DFT results

Calculations on the transition structure for formation of RuOClF₃ and BCl₂F via gas-phase ligand exchange of RuOF₄ with BCl₃ (on the singlet potential energy surface) with ωB97X-D3(BJ) yield a B-F distance (forming bond) of 1.81 Å and a B-F Mayer bond order (forming bond) of 0.38.